[LDA] TiCu3S4 (I-42m): density of states within about 0.4 eV of the Fermi energy = 0.698 states/eV per atom
[r2SCAN] 9M-barium iridate, Co_Ir (site 2 of 4), 1 in every 6 substituted: density of states within about 0.4 eV of the Fermi energy = 0.356 states/eV per atom, spin polarization around the Fermi energy = -48.06 %, M_tot per cell = 4 μB, maximum spin magnetic moment on a single atom = 0.654 μB
[PBEsol] HfAuAg (I4mm, No. 107), C_i^×, 27-atom supercell: density of states within about 0.4 eV of the Fermi energy = 0.434 states/eV per atom
[HSE12s] Ir5Sn7 (I4mm, No. 107), Ga_Sn (site 2 of 3), 1 in every 21 substituted: density of states within about 0.4 eV of the Fermi energy = 0.317 states/eV per atom
[TPSS] L12 Pt3Al: density of states within about 0.4 eV of the Fermi energy = 0.586 states/eV per atom
[BEEF-vdW] Ta3NbV6Si6 (Amm2), Ti substituting for Ta (next to 5 Si, 2 Ta and 8 V), 1 in 6: density of states within about 0.4 eV of the Fermi energy = 0.687 states/eV per atom
[HSE06] TiTaCo3Cu (R3m, No. 160), W_Ti, 1 in every 4 substituted: density of states within about 0.4 eV of the Fermi energy = 0.577 states/eV per atom
[PBEsol] L12 HfRh3: density of states within about 0.4 eV of the Fermi energy = 0.923 states/eV per atom
[PBEsol] Cs2RuCl4Br2 (I4/mmm, No. 139): density of states within about 0.4 eV of the Fermi energy = 0.459 states/eV per atom, spin polarization around the Fermi energy = -89.92 %, shear modulus (VRH average) = 6.21 GPa, Young's modulus E in the Hill approximation = 15.86 GPa, single-crystal elastic constant C11 = 22.69 GPa, single-crystal elastic constant C12 = 6.11 GPa
[HSE06] V3Rh5 (Amm2), neutral V-on-Rh antisite (site 3 of 3), 32-atom cell (remark: doubtful: a missing or small moment may come from starting with too little spin, or none): density of states within about 0.4 eV of the Fermi energy = 0.700 states/eV per atom
[HSE06] Fe3Co4NiB4 (Cmm2, No. 35), Ni_Co^× (next to 4 B, 3 Co, 5 Fe and 3 Ni), 36-atom supercell: density of states within about 0.4 eV of the Fermi energy = 0.226 states/eV per atom, spin polarization around the Fermi energy = 1.50 %, M_tot per cell = 42.53 μB, maximum spin magnetic moment on a single atom = 2.966 μB
[r2SCAN] A15 Nb3Ge (Pm-3n), Ni substituting for Ge, 1 in 8: density of states within about 0.4 eV of the Fermi energy = 1.032 states/eV per atom
[HSE06] TaNb2Mn3 (P4/mmm, No. 123): density of states within about 0.4 eV of the Fermi energy = 0.225 states/eV per atom
[r2SCAN+SOC] WRu2Ni (P4/mmm, No. 123): density of states within about 0.4 eV of the Fermi energy = 0.643 states/eV per atom
[PBEsol] Ba2SnBiO6 (Fm-3m, No. 225), V_Ba^×, 40-atom supercell (remark: doubtful): density of states within about 0.4 eV of the Fermi energy = 0.084 states/eV per atom
[r2SCAN] CrIr3 (P63/mmc): density of states within about 0.4 eV of the Fermi energy = 0.732 states/eV per atom, spin polarization around the Fermi energy = 36.40 %, shear modulus (VRH average) = 175.0 GPa, Young's modulus E in the Hill approximation = 441.9 GPa, single-crystal elastic constant C11 = 602.0 GPa, single-crystal elastic constant C12 = 182.8 GPa
[BEEF-vdW] Mg4Nb4Fe3RuNi4 (P-43m): density of states within about 0.4 eV of the Fermi energy = 0.861 states/eV per atom, mixing energy relative to MgNbRuNi and MgNbFeNi in the F-43m structure = 2.681 meV atom⁻¹
[HSE06] BaGaSbF (P4/nmm, No. 129): density of states within about 0.4 eV of the Fermi energy = 0.161 states/eV per atom
[r2SCAN] LaRhAl11 (P-1): density of states within about 0.4 eV of the Fermi energy = 0.381 states/eV per atom
[r2SCAN+SOC] 211 MAX phase vanadium aluminum carbide: density of states within about 0.4 eV of the Fermi energy = 0.526 states/eV per atom
[optB86b-vdW] BaLaAl2O6 (Fm-3m, No. 225), K_La, 1 in every 4 substituted (remark: doubtful: the average over energy may be far from the value at the Fermi level itself, and can even change the other way): density of states within about 0.4 eV of the Fermi energy = 0.708 states/eV per atom
[HSE12] Ca2RhPd3Ge4 (P-4m2, No. 115): density of states within about 0.4 eV of the Fermi energy = 0.320 states/eV per atom
[PBEsol] manganese aluminum (Pm-3m, No. 221), Rh_Al, 1 in every 16 substituted: density of states within about 0.4 eV of the Fermi energy = 1.030 states/eV per atom, spin polarization around the Fermi energy = -64.40 %, maximum spin magnetic moment on a single atom = 1.960 μB
[BEEF-vdW] Co5NiGe2Si4 (Pmm2, No. 25), Au_Ni, 1 in every 4 substituted: density of states within about 0.4 eV of the Fermi energy = 0.573 states/eV per atom, spin polarization around the Fermi energy = -12.48 %, M_tot per cell = 7.443 μB, maximum spin magnetic moment on a single atom = 0.524 μB